DFT results

At the r²SCAN+rVV10 level, a C atom (in a molecule with no bond to the surface; bonded to H, 2 C and Ru; one of 5 alike) of intact adsorbed (2,4-dimethylpentadienyl)(ethylcyclopentadienyl)ruthenium on a-SiO2 (4.1 OH/nm²) (coverage 0.69 per nm²) (remark: one small patch, and a learned potential made the glass; the surface is metastable, as it has a lower form) shows a C–H bond length of 1.08 Å, a shortest C-C bond distance of 1.42 Å, a longest C–C bond of 1.43 Å, a C–Ru bond length of 2.21 Å and a z coordinate relative to the highest non-hydrogen atom of the slab without adsorbate of -0.5 Å.